Computed values

compound, symmetry, system, functional, remark, common logarithm of the vacancy content per matrix atom that puts half of the S in S–vacancy complexes at 100 °C, common logarithm of the vacancy content per matrix atom that puts half of the S in S–vacancy complexes at 400 °C, common logarithm of the vacancy content per matrix atom that puts half of the S in S–vacancy complexes at 800 °C
tetragonal AlTiN2, No. 141, "bound S–vacancy pair, with the vacancy on the Ti site,", DFT (r2SCAN), "not checked against measurements; the small cell strains the interstitial, raising its energy; the lone vacancy reconstructs, with one Al atom moved from its own site to a site of Ti", -18.7, -10.3, -6.4